Simulation summary

formula; symmetry; theory; computed band gap [eV]
SnPd2Ca; P4/mmm; hybrid DFT (HSE06); 0.00